In0.4Sn0.26Mg0.24W0.1Ox glass by r2SCAN meta-GGA (remark: a learned potential made the glass) => static dielectric constant 14.6
Ga–As–Se glass (18 at.% Ga, 31 at.% As and 51 at.% Se) by r2SCAN meta-GGA (remark: a learned potential made the glass) => static dielectric constant 12.6
amorphous Si33H28N28C11 at 2.725 g/cm³ by r2SCAN meta-GGA (remark: a learned potential made the glass) => static dielectric constant 8.55
Sr-Al-Hf-O-N glass (cation ratio Sr:Al:Hf = 42:32:26, N/(N+O) = 0.23) by r2SCAN meta-GGA (remark: a learned potential made the glass) => static dielectric constant 12.8
As–Te–Se–S glass (46 at.% As, 5 at.% Te, 29 at.% Se and 20 at.% S) by r2SCAN meta-GGA (remark: a learned potential made the glass) => static dielectric constant 11.7
Si-Ca-O-N glass (cation ratio Si:Ca = 63:37, N/(N+O) = 0.45) by r2SCAN meta-GGA (remark: a learned potential made the glass) => static dielectric constant 9.82
Si0.58Al0.37Zr0.05Ox glass by r2SCAN meta-GGA (remark: a learned potential made the glass) => static dielectric constant 5.75
boron aluminum yttrium oxide glass (Al/(B+Al+Y) = 0.32, Y/(B+Al+Y) = 0.23) by r2SCAN meta-GGA (remark: a learned potential made the glass) => static dielectric constant 8.26
Ti0.58Zn0.27Ta0.15Ox glass by r2SCAN meta-GGA (remark: a learned potential made the glass) => static dielectric constant 23.4
Ge–As–Sb–S glass (6 at.% Ge, 14 at.% As, 16 at.% Sb and 64 at.% S) by r2SCAN meta-GGA (remark: a learned potential made the glass) => static dielectric constant 11.1
Zn0.68Sn0.25Al0.07Ox glass by r2SCAN meta-GGA (remark: a learned potential made the glass) => static dielectric constant 13.2
amorphous B53Si47 oxynitride with 50% N by r2SCAN meta-GGA (remark: a learned potential made the glass) => static dielectric constant 5.23
Al-Hf-O-N glass (cation ratio Al:Hf = 89:11, N/(N+O) = 0.19) by r2SCAN meta-GGA (remark: a learned potential made the glass) => static dielectric constant 9.89
Zr-doped HfO2 glass (13 cation % Zr) by r2SCAN meta-GGA (remark: a learned potential made the glass) => static dielectric constant 20.0
amorphous Sb19Ge13Se40Te28 by r2SCAN meta-GGA (remark: a learned potential made the glass) => static dielectric constant 21.1
Zr0.64Ti0.08Nb0.06Te0.22Ox glass by r2SCAN meta-GGA (remark: a learned potential made the glass) => static dielectric constant 20.5